| formula | symmetry | theory | permittivity at 633 nm (ε1) | permittivity at 633 nm (ε2) |
|---|---|---|---|---|
| Y5Sc4In4 | I4/m | r²SCAN | -5.3 | 15 |
| Ti₅Si₂Sb | I4/mcm | r²SCAN | 5.0 | 18 |
| Ta₆RhIr₅ | Immm | r²SCAN | 13 | 15 |
| YPd₄Ag | F-43m | r²SCAN | -3.4 | 19 |